With r2SCAN on r2SCAN+rVV10 geometries, we obtain for a C atom (bonded to 2 O, and to O and Hf of the surface) of intact adsorbed CO2 on bare (-111) surface of monoclinic HfO2 (coverage 0.76 per nm²) a ground-state q_Bader(C) of 2.29 e.

With r2SCAN + Landauer transport, we obtain for Ni segregated to the Σ11 (113)[1-10] symmetric tilt GB in face-centred cubic Rh (substituting for Rh, 8.35 solute atoms per nm²) (remark: this method missed its lab check on pure metals' clean boundaries; what a magnetic solute adds depends strongly on the functional; the functionals differ on the solute's moment; may not be converged) a RA_↑ of 0.754 fΩ m² and a spin-resolved specific resistance (spin down) of 0.594 fΩ m².